Calculated properties

compound	space group	case	theory	remark	result
cubic Si	Fd3̄m, #227	(110) surface, 19.2 Å slab, with a stepped cut in a cell of 7.69 × 10.88 Å, on one of the slab's two faces, for the Si atom 0.44 Å below the outermost atom	r2SCAN	the clean faces are a reconstruction, which may need heat to form	q_Bader (lower of 2 distinct values) -0.25 e; QTAIM charge (higher of the 2 different values it takes) -0.23 e; nearest-neighbour Si-Si distance, smaller of 2 distinct values 2.293 Å; shortest Si-Si distance, higher of its 2 distinct values 2.295 Å
cubic N1 Ta1	Fm3̄m, #225	(100) surface, 15.4 Å slab, with a stepped cut in a cell of 3.11 × 6.22 Å, on one of the slab's two faces, for the Ta atom 1.06 Å below the outermost atom	r2SCAN	in r2SCAN the structure is unstable, or nearly so, even before it's strained; may depend on the slab's thickness; r2SCAN probably overstates the clean faces' magnetism; the clean faces are a reconstruction, which may need heat to form; the slab has begun to turn into another phase	Bader charge 2.41 e; shortest tantalum-nitrogen distance 1.884 Å
PtSi	Pnma	(001) surface, MnP-type structure, axes b < a < c, 17.9 Å slab, cut between atomic planes 0.98 Å apart, with Si outermost on both sides, reconstructed in a cell of 5.61 × 7.22 Å, on one of the slab's two faces, for the Si atom 0.20 Å below the outermost atom	r2SCAN	in r2SCAN the structure is unstable, or nearly so, even before it's strained	Bader charge 0.78 e; shortest Si-Pt interatomic distance, lower of 2 distinct values 2.504 Å; minimum Si–Pt separation (largest of its 2 different values) 2.515 Å
BaTiO3	P4mm	(001) surface, tetragonal perovskite structure, 16.5 Å slab, with a stepped cut in a cell of 7.94 × 7.94 Å, on one of the slab's two faces, for the Ti atom 1.92 Å below the outermost atom	r2SCAN	in r2SCAN the structure is unstable, or nearly so, even before it's strained; may depend on the slab's thickness	Bader charge 2.22 e; shortest titanium-oxygen distance 1.781 Å